{"formula": "triclinic CuAg₃Hg₂Sn₂S₄Se₄", "sg": "P1", "xc": "DFT-LDA", "remark": "doubtful: it includes the strain energy of another functional's geometry", "energy of mixing from Cu2HgSnS2Se2 and Ag2HgSnS2Se2 in the P1 structure [meV/atom]": 2.796}